First-principles data

According to r²SCAN+rVV10 with HSE06 band edges, a P$\bar{6}$m2 MoP (10$\bar{1}$0) contact to P4$_2$/mnm CoF$_2$ (100), lattice match 4 (remark: this method failed a lab check: a barrier's change between two metals on one substrate) has an n-type barrier height of 3.25 eV and a p-type barrier height of 1.71 eV. According to r²SCAN, TlPbBi (space group Imm2) has a density of 10.62 g cm⁻³, an energy above the convex hull of competing phases of 62 meV per atom, a cohesive energy (E$_{coh}$) of 2.38 eV/atom and a total DOS at the Fermi energy of 0.43 per eV per atom. At the r²SCAN+rVV10 level, Pnma Co$_2$Si (101)/Fm$\bar{3}$m PbSe (111) (remark: this method failed a lab check: work of separation) shows a work of separation of 1.73 J/m^2. At the r²SCAN+rVV10 with HSE06 band edges level, a Fddd TiSi$_2$ (111) contact to P6$_3$mc AlN (10$\bar{1}$0) (remark: this method failed a lab check: a barrier's change between two metals on one substrate) shows an n-type barrier height of 2.32 eV and a p-type barrier height of 3.33 eV.